First-principles data

| Crystal | Space group | Method | Remark | Conduction-band effective mass [m_e] |
|---|---|---|---|---|
| Sr2TiGeO6 | Fm-3m | r2SCAN | doubtful | 1.65 |
| KCuGaBO4 | I-4 | HSE06 | - | 0.39 |
| Ag2UO4 | I4/mmm | BLYP | - | 0.46 |
| SrSnP2O8 | P-3 | HISS+SOC | - | 0.58 |
| Rb4H3Cl | Pm-3m | PBEsol | - | 0.48 |
| TaNS | C2/m | BLYP | - | 1.31 |
| Ir4P4TeS3 | R3 | r2SCAN | - | 0.61 |
| Rb3AgI2 | Immm | PBEsol | doubtful | 0.66 |
| ordered Ge0.1Si0.9 | Imm2 | r2SCAN | doubtful | 0.27 |
| KAcPb2Se4 | I4/mmm | TASK | - | 0.20 |
| Na3TaO4 | C2/m | r2SCAN | doubtful | 1.07 |
| CaMg2S3 | P-3m1 | TASK | - | 0.50 |
| K3Mg2BiO6 | C2/m | PBEsol | - | 0.47 |
| Sr2LaNbO6 | R-3 | LDA | - | 0.80 |
| BeCdGeS4 | I-4 | r2SCAN+D3(BJ) | - | 0.25 |
| BaSr2Sb2 | P-3m1 | PBEsol | - | 0.39 |